First-principles data

Compound & System & Functional & Remark & 15 eV total electron ionisation (EI) cross-section [Å²] & 20 eV total electron ionisation (EI) cross-section [Å²] & 30 eV total electron ionisation (EI) cross-section [Å²] & 50 eV total electron ionisation (EI) cross-section [Å²] & 70 eV total electron ionisation (EI) cross-section [Å²] & 100 eV total electron ionisation (EI) cross-section [Å²] \\
\hline
gaseous WF5Cl & name: chloropentafluorotungsten & binary-encounter-Bethe (BEB) theory on G0W0 levels//ωB97X-D3(BJ) & not checked against measurements & 0.293 & 2.14 & 6.12 & 10.2 & 11.9 & 12.5 \\